First-principles data

r2SCAN + T-matrix predicts that a lithium dopant on a carbon site in 4H-carborundum (4H polytype, Li displaced from the quasi-cubic C site into a vacancy-interstitial-like configuration, q = -1) (remark: not checked against measurements; the defect's scattering is probably a little low; a charged defect's resonance can depend on the cell's size) has a lowest resonant phonon-scattering frequency, sharp or broad, from the scattering phase shifts of 6.8 THz.

r2SCAN + T-matrix gives substitutional silicon in diamond (carbon) (neutral charge state) (remark: not checked against measurements) a lowest resonant phonon-scattering frequency, sharp or broad, from the scattering phase shifts of 14 THz.